Calculations on a scandium monovacancy in tetragonal GeO6SbSc [P42nm] with r2SCAN with HSE06 band edges yield an emission width at 300 K (electron capture at charge -2) of 0.68 eV.
Calculations on a hafnium monovacancy in monoclinic AgCsHfTe3 [P21/m] (in the growth environment that most promotes this defect) with r2SCAN+rVV10 with HSE06 band edges yield a formation energy with Fermi level at valence band top (charge 0) of 1.76 eV, a formation energy with Fermi level at valence band top (charge -1) of 2.06 eV and a formation energy with Fermi level at valence band top (charge -4) of 4.01 eV.
Calculations on a gallium-on-strontium antisite defect in monoclinic Ga2P4Sr3 [C2/c] (8f position, fractional coordinates 0.12, 0.37, 0.54, synthesis conditions most favouring the defect) with r2SCAN with HSE06 band edges (remark: further charges may be stable) yield a formation energy with Fermi level at valence band top (charge +1) of 1.08 eV, a formation energy with Fermi level at valence band top (charge 0) of 1.68 eV, a formation energy with Fermi level at valence band top (charge -1) of 2.14 eV, a formation energy with Fermi level at valence band top (charge -2) of 4.21 eV and a formation energy with Fermi level at valence band top (charge -3) of 6.40 eV.
With DFT-HSE06, we obtain for the (001) facet of monoclinic MoN4Sr3 [C2/c] (Sr termination above N, from the bulk band edges) an ionization potential of 3.56 eV.